{"compound": "Cs₄Cr₆S₇", "space_group": "P6̄m2", "method": "r2SCAN+rVV10", "volume per atom [Å^3/atom]": 25.6}
{"compound": "Ba2GaSi3", "space_group": "P6/mmm", "method": "r²SCAN", "volume per atom [Å^3/atom]": 25.8}
{"compound": "Li₅SbS₄", "space_group": "R3̄m", "method": "r²SCAN", "E_form [eV atom⁻¹]": -1.18}
{"compound": "Li4MgAs2", "space_group": "R-3m", "method": "HSE", "calculated band gap [eV]": 1.03}
{"compound": "CrF₄", "space_group": "Fdd2", "method": "r2SCAN+rVV10", "volumetric mass density [g/cm³]": 3.40, "signed distance to the hull of all other phases (positive above) [meV per atom]": 101, "E_coh [eV atom⁻¹]": 4.09, "lab value": "CrF4 (amorphous): density 2.89 g/cm³"}
{"compound": "KHf2O3N", "space_group": "Cmcm", "method": "GGA-PBE", "net magnetic moment μ [μB per atom]": 0.00}
{"compound": "CaAc₂Te₂F₄", "space_group": "P3̄m1", "method": "HSE", "volume per atom [Å^3/atom]": 22.5}
{"compound": "KTaB₂O₆", "space_group": "Pmn2₁", "method": "r²SCAN", "volume per atom [Å^3/atom]": 13.5}
{"compound": "As₂Te₃", "space_group": "Pmn2₁", "method": "rev-vdW-DF2", "volumetric mass density [g/cm³]": 5.24, "lab value": "As2Te3 (monoclinic, C2/m): density 6.25 g/cm³"}
{"compound": "MnRuIrGa", "space_group": "F4̄3m", "method": "r²SCAN", "volume per atom [Å^3/atom]": 13.5}
{"compound": "MnMoCl₆", "space_group": "P1", "method": "r2SCAN+U", "volume per atom [Å^3/atom]": 26.4}
{"compound": "SbTe", "space_group": "P-3m1", "method": "vdW-DF-cx", "volume per atom [Å^3/atom]": 31.6}